First-principles data

DFT (PBEsol) gives Rh2AlB2 in I4/mmm (remark: without LO-TO splitting) a top zone-centre optical mode of 609 cm-1.